Simulation summary

According to hybrid DFT (HSE06), C20H20N2NiO10 (P-1, triclinic) has a calculated bandgap energy of 3.66 eV.
At the r2SCAN+rVV10 level, AgCuGe2Te4 (Fmm2, orthorhombic) shows a calculated bandgap energy of 0.00 eV.
According to hybrid DFT (HSE06), SmGdO2Se (P3m1, trigonal) (remark: 4f levels left out) has a calculated bandgap energy of 3.16 eV.
According to DFT (r2SCAN), SmFeSb3 (Pbcm, orthorhombic) (remark: 4f levels left out) has a calculated bandgap energy of 0.00 eV.